PBEsol gives the (110) surface of Ta5Fe (P4/mmm) (4.5 Å film) a surface energy per unit area of 2.65 J/m^2. GAM gives the ScNiAl₂(001) surface (No. 63) (16.6 Å film) a work function φ of 3.86 eV. r²SCAN+D3(BJ) gives a sheet of FeRhSe2 (P-4m2) (3 layers) a work function φ of 4.15 eV. DD-r²SCANH predicts that GeS₂ (No. 7) has a computed widest DOS gap near the Fermi level EF of 4.277 eV and a computed HOMO-LUMO gap of 4.277 eV. Measurements on GeS2 (amorphous, glass) find an optical gap of 3.2 eV (approximate). PBEsol gives Nb₄Pt (No. 69) a ΘD (elastic) of 301.1 K. PET-MAD-S 1.6 (machine-learned potential) gives In₅GaAs₂Sb₄ (No. 8) an E_f of -0.27 eV atom⁻¹. PBEsol gives the Mo_Hf defect in Hf₂AlGe₄ (No. 115) (1 in 8) a substitutional energy of 1.46 eV. PBEsol+DMFT gives the Ga_Fe (q = 0) defect in Mg₂FeGa₃ (No. 194) (36-atom cell) a maximum dynamically screened moment of a d shell in the paramagnetic state of 0.884 μ_B and a max. instantaneous d moment of 1.896 μ_B. HSE06 predicts that the (010) surface of Pd2AsTe (P21/c) (12.9 Å film) has a computed bandgap of 0.00 eV. HSE06 predicts that the BaCu₈P₄(100) surface (No. 2) (15.1 Å film) has an electronic DOS in a window of about ±0.2 eV centered on the Fermi energy of 0.228 states/eV per atom. PBEsol gives ZnCd4S2Te3 (Cm) (remark: doubtful: the gap is so narrow that the bands may be inverted) an electron effective mass of 0.06 mₑ. PBEsol gives AgGa2AsS2 (F222) a shear modulus (VRH average) of 27.04 GPa, a Hill Young's modulus EH of 71.88 GPa, a ν_VRH of 0.329, a longitudinal acoustic velocity (polycrystalline average) of 4.633 km/s, a polycrystalline shear wave velocity of 2.338 km/s and a ΘD (elastic) of 280.2 K. PBEsol gives the TiCo₆Sn₆(10-11) surface (No. 191) (12.0 Å film) a net spin moment of 0.07 μB/atom. r²SCAN+rVV10 gives Rh substituting for As (6-fold site) in As2Se3 (C2/m) (1 in 12) a computed widest DOS gap near the Fermi level EF of 0.795 eV and a computed HOMO-LUMO gap of 0.795 eV. In the lab, undoped As2Se3 (phase not stated) shows an optical gap of 1.78 eV (single crystal, 298 K, photon energy where absorption coefficient is 100 cm-1). MEAM (force field) gives FeCo₄Ni₃ (No. 160) a stiffness matrix element C44 of 76.30 GPa, a ν_VRH of 0.320, a longitudinal acoustic velocity (polycrystalline average) of 6.104 km/s, a polycrystalline shear wave velocity of 3.140 km/s and a ΘD (elastic) of 469.1 K. HSE06 gives the BaAg₂Sn₂(100) surface (No. 139) (4.8 Å film) an electronic DOS in a window of about ±0.2 eV centered on the Fermi energy of 0.749 states/eV per atom.